Task: estimate the vdW-DF-C09 result for trigonal Re2Sn2Se5Te3 [P3m1, no. 156] (at 6 GPa) (remark: doubtful: the average over energy may be far from the value at the Fermi level itself, and can even change the other way).
Answer: density of states within about 0.4 eV of the Fermi level 0.585 states/eV per atom